Formula; System; Functional; Remark; Result
reaction SiN(CH3)2* + H* → HN(CH3)2* + Si* on Ni/Si-terminated NiSi(010) (axes b < a < c); -; rev-vdW-DF2; "the saddle is only one stage's, and another may be higher; DFT didn't follow the whole path"; "breaking N-Si bond distance at the TS 1.84 Å; nitrogen-hydrogen distance in the activated complex (bond being formed) 1.65 Å; TS imaginary mode frequency with a frozen slab (absolute value) 553 cm⁻¹; net QTAIM charge on the adsorbate in the transition state 0.21 e; ΔE_ZPE‡ for the forward reaction -0.09 eV"
Si(CH3)3(N(C(CH3)(NCH3))(CH3))* dissociation to Me-amd* and Si(CH3)3* on a cobalt (0001) surface; Me-amd: N,N'-dimethylacetamidinate; rev-vdW-DF2; -; "breaking N-Si bond distance at the TS 2.20 Å; TS imaginary mode frequency with a frozen slab (absolute value) 191 cm⁻¹; net QTAIM charge on the adsorbate in the transition state -0.48 e; ΔE_ZPE‡ for the forward reaction -0.05 eV"